Simulation summary

## transition state for S diffusion into Rh(100), sulfur at 1.7 atoms/nm², between the lowest-energy surface site and the lowest-energy site 2.15–4.3 Å deep
rev-vdW-DF2 results
remark: the saddle leads to a state with a displaced host atom
maximum displacement of the host atoms: 2.05 Å
elastic strain energy stored in the host lattice: 3.46 eV